compound	symmetry	theory	result
TaNbPt4Al6	I4/mmm, No. 139	rev-vdW-DF2	volume 15.4 Å³/atom
PdCuSn2	Fm-3m, No. 225	PBEsol	lowest optical phonon at the zone centre (negative if imaginary) 47.31 cm⁻¹